Calculated properties

DFT (PBE) predicts that a (11-20)-oriented TiHfCN surface (space group R3m, No. 160) (film thickness 7.8 Å) has a density of states within about 0.2 eV of the Fermi level of 0.274 states/eV per atom. PBE+D3 predicts that a (100)-oriented Li2AgCd surface (space group F-43m, No. 216) (film thickness 9.2 Å) (remark: doubtful) has a density of states within about 0.2 eV of the Fermi level of 0.535 states/eV per atom. DFT-LDA gives a 2D sheet of Nb5S8 (space group C2/m, No. 12) (1 layer thick) (remark: doubtful) a density of states within about 0.2 eV of the Fermi level of 0.347 states/eV per atom. DFT (PBE) gives a (110)-oriented InLiO surface (space group P4/mmm, No. 123) (film thickness 6.4 Å) a density of states within about 0.2 eV of the Fermi level of 0.179 states/eV per atom. optB88-vdW gives a (100)-oriented Nb2C surface (space group Pnma, No. 62) (film thickness 16.3 Å) a density of states within about 0.2 eV of the Fermi level of 0.583 states/eV per atom. r2SCAN meta-GGA gives a (111)-oriented Pd3In surface (space group Pm-3m, No. 221) (film thickness 6.8 Å) a density of states within about 0.2 eV of the Fermi level of 0.707 states/eV per atom. r2SCAN meta-GGA gives the (001) surface plane of lautite (CuAsS) (film thickness 5.5 Å) a density of states within about 0.2 eV of the Fermi level of 0.305 states/eV per atom. DFT (PBEsol) gives a (11-20)-oriented CdCuSe2 surface (space group R3m, No. 160) (film thickness 6.0 Å) a density of states within about 0.2 eV of the Fermi level of 0.925 states/eV per atom. optB88-vdW predicts that a (100)-oriented InAg3 surface (space group I4/mmm, No. 139) (film thickness 8.4 Å) (remark: doubtful: the k-mesh, or the interpolation on it, may be too coarse) has a density of states within about 0.2 eV of the Fermi level of 0.365 states/eV per atom. DFT (PBEsol) gives a (100)-oriented IrRh5 surface (space group C2/m, No. 12) (film thickness 6.6 Å) a density of states within about 0.2 eV of the Fermi level of 1.724 states/eV per atom. r2SCAN+SOC predicts that face-centered cubic Pd has a density of states within about 0.2 eV of the Fermi level of 2.002 states/eV per atom and a mean Fermi velocity of 2.880 10⁵ m/s. r2SCAN meta-GGA gives a (10-10)-oriented PdNiSi surface (space group P-62m, No. 189) (film thickness 10.6 Å) a density of states within about 0.2 eV of the Fermi level of 0.311 states/eV per atom. DFT (PBE) predicts that a (0001)-oriented Hg3Li surface (space group P6_3/mmc, No. 194) (film thickness 12.0 Å) (remark: doubtful) has a density of states within about 0.2 eV of the Fermi level of 0.426 states/eV per atom. optB88-vdW gives a 2D sheet of 2H-NbS2 (2-layer-thick film) a density of states within about 0.2 eV of the Fermi level of 0.913 states/eV per atom. DFT (PBE) gives a (11-20)-oriented Nb2CN surface (space group R-3m, No. 166) (film thickness 7.8 Å) a density of states within about 0.2 eV of the Fermi level of 0.376 states/eV per atom. DFT (PBE) predicts that a (100)-oriented TiTaN surface (space group Cmmm, No. 65) (film thickness 7.0 Å) has a density of states within about 0.2 eV of the Fermi level of 0.900 states/eV per atom. DFT (PBE) gives the (010) surface of CoAgCu3 (space group Imm2) (3.7 Å film) (remark: doubtful) a density of states within about 0.2 eV of the Fermi level of 0.987 states/eV per atom. DFT (PBEsol) gives a (110)-oriented ordered Ta0.5Nb0.5C surface (space group P4/mmm, No. 123) (film thickness 11.1 Å) a density of states within about 0.2 eV of the Fermi level of 0.352 states/eV per atom. DFT-LDA gives a (11-20)-oriented L11 PtCu surface (space group R-3m, No. 166) (film thickness 4.1 Å) a density of states within about 0.2 eV of the Fermi level of 1.273 states/eV per atom. DFT (PBE) predicts that a (11-20)-oriented WC-type MoP surface (film thickness 4.9 Å) (remark: doubtful) has a density of states within about 0.2 eV of the Fermi level of 0.391 states/eV per atom. DFT (PBE) gives a (001) slab of CoFe (roughly 8 Å in thickness, a {110} face of the cubic parent, outermost iron substituted with ruthenium) a density of states within about 0.2 eV of the Fermi level of 1.025 states/eV per atom, a spin polarisation near the Fermi level of -34.73 % and a largest spin moment on one atom of 2.714 μB. DFT-LDA predicts that the (100) surface of CoGa3 (space group P42/mnm) (15.7 Å film) has a density of states within about 0.2 eV of the Fermi level of 0.520 states/eV per atom. DFT (PBE) gives a (100)-oriented TiNiGeSi surface (space group Pmn2_1, No. 31) (film thickness 7.6 Å) a density of states within about 0.2 eV of the Fermi level of 0.487 states/eV per atom. DFT-LDA gives a (100)-oriented Ag2NiSn surface (space group P4/nmm, No. 129) (film thickness 8.3 Å) (remark: doubtful) a density of states within about 0.2 eV of the Fermi level of 0.373 states/eV per atom.